DFT results

We ran DFT (r2SCAN) on Ga2NiCo (space group P4/mmm, No. 123) and found that its unscreened plasma frequency is 6.28 eV, its rms Fermi velocity ⟨v_F²⟩^(1/2) is 8.15 ×10⁵ m/s, its ρ_0 × λ is 10.5 ×10⁻¹⁶ Ω m², its smallest principal plasma frequency is 6.26 eV, its largest principal plasma frequency is 6.33 eV and its product of resistivity and electron mean free path along the most favourable axis is 10.3 ×10⁻¹⁶ Ω m².

We ran DFT (r2SCAN) on NbCaSi2O7 (space group C2, No. 5) and found that its magnetisation μ_0M is 0.087 T.

When Al4MnCa (space group Pmma, No. 51) is calculated with DFT (r2SCAN), the unscreened plasma frequency is 3.27 eV, the rms Fermi velocity ⟨v_F²⟩^(1/2) is 4.32 ×10⁵ m/s, the ρ_0 × λ is 23.2 ×10⁻¹⁶ Ω m², the smallest principal plasma frequency is 3.15 eV, the largest principal plasma frequency is 3.48 eV and the product of resistivity and electron mean free path along the most favourable axis is 22.2 ×10⁻¹⁶ Ω m².

When Ga4Au3AgCa2 (space group P-4m2, No. 115) is calculated with DFT (r2SCAN), the orbital-resolved DOS at E_F for Ca 3d (eV⁻¹ per Ca atom) is 0.41, the orbital-resolved DOS at E_F for Ag 4d (eV⁻¹ per Ag atom) is 0.072, the orbital-resolved DOS at E_F for Au 5d (eV⁻¹ per Au atom) is 0.10, the orbital-resolved DOS at E_F for Ga 4s (eV⁻¹ per Ga atom) is 0.046 and the orbital-resolved DOS at E_F for Ga 4p (eV⁻¹ per Ga atom) is 0.53.

When TlFrH (space group R-3m, No. 166) is calculated with r²SCAN+rVV10, the DOS at the Fermi level is 0.063 per eV per atom.

We ran r²SCAN+rVV10 on PdSBrCl (space group P-1) and found that its valence-band separation E_v1 − E_v2 is 0.01 eV.

We ran DFT (r2SCAN) on Y4SiN3 (space group P6_3/mmc, No. 194) and found that its formation enthalpy is -1.6 eV/atom.

When InRh2Ba2 (space group Immm, No. 71) is calculated with DFT (r2SCAN), the CIELAB lightness is 75, the color coordinate a* is 1, the colour coordinate b* is -3 and the chroma C* is 4.